Formula; Space group; Case; Method; Remark; Result
CsNaSeF6; P312, No. 149; +2% biaxial strain in (0001), no Poisson relaxation; HSE06+BSE; -; "binding energy Eb of the lowest-energy direct exciton 2.471 eV; lowest dipole-allowed exciton energy 3.337 eV; index of refraction at 589 nm (excitons included) 1.617"
CaCuPtSi2; I-4m2, No. 119; -; vdW-DF3-opt1; -; density of states within about 0.2 eV of the Fermi energy 0.445 states/eV per atom
K3Ta2BiO9; P-3m1, No. 164; +1.5% (0001) biaxial strain; PBEsol; -; atomic volume 13.4 Å³ per atom
TiZrPtSe6; P312, No. 149; -; vdW-DF2; without LO-TO splitting; highest optical phonon frequency at Γ 217 cm⁻¹